Simulation summary

crystal & theory & log10 of the reactive uptake coefficient per gas-surface collision at T = 300 °C \\
\hline
AlBr3(a) → AlBr2(a) + Br(a) on the W(110) facet & harmonic transition-state theory on RPBE//rev-vdW-DF2 & 0.0 \\